First-principles data

transition-state theory on r2SCAN+rVV10 gives the reaction Ru(C6H6)(chd·H)* + H2 → Ru(chd·H)(H2)* + C6H6 (with the co-reactant's H-H bond parted) on amorphous HfO₂ at 6.7 OH·nm⁻² bearing the O-Ru(C₆H₆)(chd·H)* species left when Ru(C₆H₆)(chd) reacts with O-H* and the H goes onto the chd ring (lateral cell area 1.19 nm², under 10 Pa of gas) (remark: not checked against measurements; a lower path may exist; a structure isn't fully relaxed; one patch of a glass that a learned potential made; the saddle may be that of another motion; with estimated vibrations) a common logarithm of the net per-site reaction rate in s⁻¹ at 150 °C, competition from other reactions ignored of -13.0, a common logarithm of the net per-site reaction rate in s⁻¹ at 250 °C, competition from other reactions ignored of -9.9, a common logarithm of the net per-site reaction rate in s⁻¹ at 350 °C, competition from other reactions ignored of -7.7 and a common logarithm of the net per-site reaction rate in s⁻¹ at 450 °C, competition from other reactions ignored of -6.2.